Simulation summary

We ran DFT (r2SCAN) on the (11-3) surface of Be3GePN5 (C2, no. 5) (remark: may be polar) and found that its γ_surf is 2.73 J/m2.

When the (11-20) surface of BaAs (P-62m, no. 189) is calculated with DFT (r2SCAN), the γ_surf is 0.56 J/m2.

When the (210) surface of ZrSr6O8 (Fm-3m, no. 225) is calculated with DFT (r2SCAN), the γ_surf is 1.05 J/m2.

We ran DFT (r2SCAN) on the (0001) surface of GaFe8 (R-3, no. 148) and found that its γ_surf is 2.55 J/m2.